First-principles data

At the PBEsol level, Al at the coincidence interface of Cu(111) with N-terminated WC-type TaN(0001) (one solute atom per 0.66 nm², matched at 4:3 surface cells, rotated by 30°, TaN strained by -0.6% and -0.6%) (remark: the same calculation in r2SCAN missed its lab check; an idealized interface, with no sites tried inside the TaN; the fracture surfaces are metastable) shows a Rice-Wang strengthening energy per solute atom (positive = strengthening, negative = embrittling), solute remaining on the Cu surface of 0.50 eV.

According to RPBE, F segregated at the Σ9 (221)[1-10] symmetric tilt grain boundary in fcc Ir (areal solute density 1/0.89 nm⁻²) (remark: only its sign in r2SCAN was checked against measurements) has a free-surface minus interface segregation energy per solute atom (Rice-Wang, negative = embrittling), with the solute at its as-cleaved surface site of -2.06 eV.

According to RPBE, fcc Cu Σ3(111)[1-10] symmetrical tilt grain boundary with Ru solute (areal solute density 1/0.66 nm⁻²) (remark: only its sign in r2SCAN was checked against measurements) has a Rice-Wang change in cleavage work per impurity atom (negative when embrittling), impurity at its minimum-energy site on either cleaved surface of 0.09 eV.

At the RPBE level, Mn at the coincidence interface of Ru(0001) with β-Si3N4(0001) (one solute atom per 1.58 nm², matched at 25:3 surface cells, rotated by 30°, Si3N4 strained by 2.6% and 2.6%) (remark: the same calculation in r2SCAN missed its lab check; an idealized interface, with no sites tried inside the Si3N4; includes a transfer of charge that parted faces wouldn't have) shows a ΔW_sep per solute atom (Rice-Wang), solute on the Si₃N₄ fracture surface, negative for embrittlement of 0.31 eV.

At the PBEsol level, Cl at the coincidence interface of Mo(110) with Ta-terminated WC-type TaN(0001) (one solute atom per 1.05 nm², matched at 15:14 surface cells, rotated by 0.4°, TaN strained by 1.4% and -0.7%) (remark: the same calculation in r2SCAN missed its lab check; an idealized interface, with no sites tried inside the TaN) shows a Rice-Wang strengthening energy per solute atom (positive = strengthening, negative = embrittling), solute remaining on the Mo surface of -5.33 eV.

At the PBEsol level, H at the [1-210](10-12) STGB in hcp Ru (tilt axis [1-210], boundary plane (10-12)) (areal solute density 1/0.69 nm⁻²) (remark: only its sign in r2SCAN was checked against measurements) shows a free-surface minus interface segregation energy per solute atom (Rice-Wang, negative = embrittling), with the solute at its as-cleaved surface site of -0.67 eV.

According to PBEsol, Al replacing Ni at the (011) twin boundary in NiSi with the MnP structure (areal solute density 1/0.66 nm⁻²) (remark: not checked against measurements) has a free-surface minus interface segregation energy per solute atom (Rice-Wang, negative = embrittling), with the solute at its as-cleaved surface site of -0.83 eV.

At the r²SCAN level, F at the Mo(110)/TiN(111) coincidence interface with Ti-terminated TiN (one impurity atom per 0.98 nm², near-coincidence match of 14:13 surface cells, in-plane rotation 0.8°, misfit accommodated by straining TiN 0.2% and -2.7%) (remark: this method missed its lab check; an idealized interface, with no sites tried inside the TiN) shows a Rice-Wang strengthening energy per solute atom (positive = strengthening, negative = embrittling), solute remaining on the Mo surface of -2.25 eV and a change in ideal work of separation per area, solute remaining on the Mo surface of -0.37 J m-2.

At the r²SCAN level, H at the Mo Σ3 (111) symmetric tilt GB with [1-10] tilt axis (bcc) (areal solute density 1/0.69 nm⁻²) (remark: only its sign was checked against measurements) shows a free-surface minus interface segregation energy per solute atom (Rice-Wang, negative = embrittling), with the solute at its as-cleaved surface site of -0.31 eV and a ΔW_sep (solute at its as-cleaved surface site) of -0.07 J m-2.

At the RPBE+D4 level, S substituting for Ni at the coincidence interface of Pnma NiSi(010) with two sheets of graphene (solute coverage of one atom per 1.13 nm², surface unit cells matched 4:21, relative rotation 12.6°, 2.4% and 1% strain on graphene) (remark: the same calculation in r2SCAN missed its lab check; an idealized interface, with no sites tried inside the graphene) shows a ΔW_sep per solute atom (Rice-Wang), solute on the NiSi fracture surface, negative for embrittlement of -0.64 eV.

According to r²SCAN, Ru substituting for Ir at the Σ3 (111)[1-10] symmetric tilt grain boundary in CsCl-type IrAl (one solute atom per 0.62 nm²) (remark: not checked against measurements; the fracture surfaces are metastable) has a Rice-Wang change in cleavage work per impurity atom (negative when embrittling), impurity at its minimum-energy site on either cleaved surface of 0.13 eV, a ΔW_sep per unit area with the solute on its preferred fracture surface, at the most stable site of 0.03 J m-2 and an energy to transfer the solute from a substitutional site in bulk IrAl to its most stable site on either fracture surface of 0.76 eV.

At the PBEsol level, Ta substituting for Mo at the (112)[1-10] symmetric tilt grain boundary in C11b MoSi2 (one solute atom per 0.82 nm²) (remark: not checked against measurements) shows a Rice-Wang change in cleavage work per impurity atom (negative when embrittling), impurity at its minimum-energy site on either cleaved surface of 0.49 eV.

At the r²SCAN level, C at the coincidence boundary between Ru (0001) and WC-prototype TaN (0001) terminated by N (one impurity atom per 1.01 nm², near-coincidence match of 16:13 surface cells, in-plane rotation 13.9°, misfit accommodated by straining TaN 2.2% and 2.2%) (remark: this method missed its lab check; an idealized interface, with no sites tried inside the TaN; the fracture surfaces are metastable) shows a Rice-Wang strengthening energy per solute atom (positive = strengthening, negative = embrittling), solute remaining on the Ru surface of -1.09 eV and a change in ideal work of separation per area, solute remaining on the Ru surface of -0.17 J m-2.

According to r²SCAN, interstitial fluorine at the coincidence interface joining Si-terminated CoSi₂(111) and Ta-terminated WC-type TaN(0001) (one impurity atom per 0.86 nm², near-coincidence match of 7:12 surface cells, in-plane rotation 10.9°, misfit accommodated by straining TaN -2.2% and -2.2%) (remark: this method missed its lab check; an idealized interface, with no sites tried inside the TaN; the conductor would break within itself first) has a ΔW_sep per solute atom (Rice-Wang), solute on the CoSi₂ fracture surface, negative for embrittlement of -2.18 eV and a solute effect on work of separation, ΔW_sep per unit area, solute on the CoSi₂ cleavage surface of -0.41 J m-2.

At the RPBE level, interfacial P in the Mo(110)/Si₃N₄(0001) coincidence interface (beta polymorph of Si₃N₄) (one impurity atom per 1.05 nm², near-coincidence match of 15:2 surface cells, in-plane rotation 19.5°, misfit accommodated by straining Si₃N₄ 3.6% and 1.5%) (remark: the same calculation in r2SCAN missed its lab check; an idealized interface, with no sites tried inside the Si3N4; the fracture surfaces are metastable) shows a Rice-Wang strengthening energy per solute atom (positive = strengthening, negative = embrittling), solute remaining on the Mo surface of -0.86 eV.

According to PBEsol, Al at the Cu(111)‖3C-SiC(111) coincidence interface, SiC being Si-terminated (one impurity atom per 0.72 nm², near-coincidence match of 13:9 surface cells, in-plane rotation 13.9°, misfit accommodated by straining SiC -1.4% and -1.4%) (remark: the same calculation in r2SCAN missed its lab check; an idealized interface, with no sites tried inside the SiC; the conductor would break within itself first; includes a transfer of charge that parted faces wouldn't have) has a ΔW_sep per solute atom (Rice-Wang), solute on the SiC fracture surface, negative for embrittlement of -0.76 eV.